Computed values

## ordered Al₀.₇₅In₀.₂₅Se₂ (Cm)
rVV10 results
remark: doubtful: the cell and its end members may not have kept one structure
excess enthalpy over a mechanical mixture of C2/m InSe₂ and C2/m AlSe₂: 18.54 meV atom⁻¹

## ordered Al₀.₂₅In₀.₇₅Se₂ (Cm)
rVV10 results
remark: doubtful: the cell and its end members may not have kept one structure
excess enthalpy over a mechanical mixture of C2/m InSe₂ and C2/m AlSe₂: 16.25 meV atom⁻¹

## ordered Al₀.₅In₀.₅Se₂ (C2/m)
r²SCAN+D3(BJ) results
remark: doubtful: the cell and its end members may not have kept one structure
excess enthalpy over a mechanical mixture of C2/m InSe₂ and C2/m AlSe₂: 21.77 meV atom⁻¹